DFT results

According to r²SCAN shifted to the HSE06 gap, InAl₃(BO₃)₄ (space group R32) has a photon energy at which the direct absorption coefficient reaches 1 μm⁻¹ of 5.47 eV, a theoretical absorption edge offset above Eg of 0.60 eV, a photon energy at which the direct absorption coefficient reaches 10 μm⁻¹ of 6.20 eV, an α_dir(589 nm) of 0.00 per μm and an ideal solar cell efficiency η (thickness L = 0.5 μm, direct absorption) of 0.0 %. At the r²SCAN+rVV10 shifted to the HSE06 gap level, Cu(H3PO4)2(H2PO4)2 (space group P-1) shows a photon energy at which the direct absorption coefficient reaches 1 μm⁻¹ of 4.92 eV, a theoretical absorption edge offset above Eg of 0.22 eV, a photon energy at which the direct absorption coefficient reaches 10 μm⁻¹ of 5.89 eV, an α_dir(589 nm) of 0.00 per μm and an ideal solar cell efficiency η (thickness L = 0.5 μm, direct absorption) of 0.0 %. According to r²SCAN shifted to the HSE06 gap, YAuO₃ (space group P2₁/m) has a photon energy at which the direct absorption coefficient reaches 1 μm⁻¹ of 3.06 eV, a theoretical absorption edge offset above Eg of 0.40 eV, a photon energy at which the direct absorption coefficient reaches 10 μm⁻¹ of 3.69 eV, an α_dir(589 nm) of 0.00 per μm and an ideal solar cell efficiency η (thickness L = 0.5 μm, direct absorption) of 4.0 %. According to r²SCAN+rVV10 shifted to the HSE06 gap, K₂SeBr₄ (space group I4/mmm) has a photon energy at which the direct absorption coefficient reaches 1 μm⁻¹ of 3.55 eV, a theoretical absorption edge offset above Eg of 0.78 eV, a photon energy at which the direct absorption coefficient reaches 10 μm⁻¹ of 3.97 eV, an α_dir(589 nm) of 0.00 per μm and an ideal solar cell efficiency η (thickness L = 0.5 μm, direct absorption) of 2.6 %. At the r²SCAN shifted to the HSE06 gap level, α-Bi(SeO₃)Cl shows a photon energy at which the direct absorption coefficient reaches 1 μm⁻¹ of 4.86 eV, a theoretical absorption edge offset above Eg of 0.16 eV, a photon energy at which the direct absorption coefficient reaches 10 μm⁻¹ of 5.12 eV, an α_dir(589 nm) of 0.00 per μm and an ideal solar cell efficiency η (thickness L = 0.5 μm, direct absorption) of 0.0 %. At the r²SCAN shifted to the HSE06 gap level, Na5P3O10 (space group C2/c) shows a photon energy at which the direct absorption coefficient reaches 1 μm⁻¹ of 7.62 eV, a theoretical absorption edge offset above Eg of 1.04 eV, a photon energy at which the direct absorption coefficient reaches 10 μm⁻¹ of 8.46 eV, an α_dir(589 nm) of 0.00 per μm and an ideal solar cell efficiency η (thickness L = 0.5 μm, direct absorption) of 0.0 %. At the r²SCAN+U shifted to the HSE06 gap level, LiSr3FeO6 (space group R-3c) shows a photon energy at which the direct absorption coefficient reaches 1 μm⁻¹ of 2.89 eV, a theoretical absorption edge offset above Eg of 0.16 eV, a photon energy at which the direct absorption coefficient reaches 10 μm⁻¹ of 3.03 eV, an α_dir(589 nm) of 0.00 per μm and an ideal solar cell efficiency η (thickness L = 0.5 μm, direct absorption) of 5.8 %. According to r²SCAN+U shifted to the HSE06 gap, CaFe₂Sb₂(PO₄)₆ (space group R3̄) has a photon energy at which the direct absorption coefficient reaches 1 μm⁻¹ of 4.45 eV, a theoretical absorption edge offset above Eg of 0.02 eV, a photon energy at which the direct absorption coefficient reaches 10 μm⁻¹ of 4.49 eV, an α_dir(589 nm) of 0.00 per μm and an ideal solar cell efficiency η (thickness L = 0.5 μm, direct absorption) of 0.0 %. According to r²SCAN shifted to the HSE06 gap, Li₂CaSiS₄ (space group I4̄2m) has a photon energy at which the direct absorption coefficient reaches 1 μm⁻¹ of 4.69 eV, a theoretical absorption edge offset above Eg of 0.98 eV, a photon energy at which the direct absorption coefficient reaches 10 μm⁻¹ of 4.99 eV, an α_dir(589 nm) of 0.00 per μm and an ideal solar cell efficiency η (thickness L = 0.5 μm, direct absorption) of 0.0 %. According to r²SCAN+rVV10 shifted to the HSE06 gap, C₁₄H₂₁N₃OS (space group P1̄) has a photon energy at which the direct absorption coefficient reaches 1 μm⁻¹ of 4.88 eV, a theoretical absorption edge offset above Eg of 0.01 eV, a photon energy at which the direct absorption coefficient reaches 10 μm⁻¹ of 5.09 eV, an α_dir(589 nm) of 0.00 per μm and an ideal solar cell efficiency η (thickness L = 0.5 μm, direct absorption) of 0.0 %. At the r²SCAN+rVV10 shifted to the HSE06 gap level, Rb₂SeBr₂Cl₄ (space group I4/mmm) shows a photon energy at which the direct absorption coefficient reaches 1 μm⁻¹ of 3.06 eV, a theoretical absorption edge offset above Eg of 0.48 eV, a photon energy at which the direct absorption coefficient reaches 10 μm⁻¹ of 3.13 eV, an α_dir(589 nm) of 0.00 per μm and an ideal solar cell efficiency η (thickness L = 0.5 μm, direct absorption) of 3.2 %. At the r²SCAN+rVV10 shifted to the HSE06 gap level, C₁₆H₁₁F₃O (space group P1̄) shows a photon energy at which the direct absorption coefficient reaches 1 μm⁻¹ of 3.36 eV, a theoretical absorption edge offset above Eg of 0.00 eV, a photon energy at which the direct absorption coefficient reaches 10 μm⁻¹ of 3.37 eV, an α_dir(589 nm) of 0.00 per μm and an ideal solar cell efficiency η (thickness L = 0.5 μm, direct absorption) of 1.9 %. At the r²SCAN shifted to the HSE06 gap level, LiAgInF₅ (space group C2/c) shows a photon energy at which the direct absorption coefficient reaches 1 μm⁻¹ of 5.21 eV, a theoretical absorption edge offset above Eg of 1.11 eV, a photon energy at which the direct absorption coefficient reaches 10 μm⁻¹ of 7.35 eV, an α_dir(589 nm) of 0.00 per μm and an ideal solar cell efficiency η (thickness L = 0.5 μm, direct absorption) of 0.0 %. According to r²SCAN+rVV10 shifted to the HSE06 gap, C₁₈H₁₈N₄O₈S₂Zn (space group P1̄) has a photon energy at which the direct absorption coefficient reaches 1 μm⁻¹ of 3.58 eV, a theoretical absorption edge offset above Eg of 0.06 eV, a photon energy at which the direct absorption coefficient reaches 10 μm⁻¹ of 3.63 eV, an α_dir(589 nm) of 0.00 per μm and an ideal solar cell efficiency η (thickness L = 0.5 μm, direct absorption) of 0.9 %. At the r²SCAN shifted to the HSE06 gap level, Li₂GaBS₄ (space group I4̄) shows a photon energy at which the direct absorption coefficient reaches 1 μm⁻¹ of 4.79 eV, a theoretical absorption edge offset above Eg of 0.76 eV, a photon energy at which the direct absorption coefficient reaches 10 μm⁻¹ of 4.95 eV, an α_dir(589 nm) of 0.00 per μm and an ideal solar cell efficiency η (thickness L = 0.5 μm, direct absorption) of 0.0 %. At the r²SCAN+rVV10 shifted to the HSE06 gap level, Rb₂YGaCl₆ (space group R3̄) shows a photon energy at which the direct absorption coefficient reaches 1 μm⁻¹ of 4.46 eV, a theoretical absorption edge offset above Eg of 0.04 eV, a photon energy at which the direct absorption coefficient reaches 10 μm⁻¹ of 4.67 eV, an α_dir(589 nm) of 0.00 per μm and an ideal solar cell efficiency η (thickness L = 0.5 μm, direct absorption) of 0.0 %.